Calculated properties

r2SCAN on r2SCAN+rVV10 geometries run on α-cristobalite SiO2(101) with 4.9 single silanols per nm², C atom (in C7H15N2, which has no bond to the surface; bonded to 3 H and N; one of 2 alike) of reacted N,N'-dimethyl-2,4-pentanediimine (enamine) (turned into C7H15N2 (with H from the slab, with no bond to the surface)), coverage 0.61 per nm² (remark: other products may be lower) finished: ground-state Bader charge of C = 0.33 e, net Bader charge of the core-ionized carbon atom, core-hole charge included = -0.76 e, ΔN_Bader of the adsorbate (core-hole state minus ground state, overestimates charge transfer) = 0.07, highest minus lowest initial-state C 1s core-level shift (CLS) among like atoms = 0.12 eV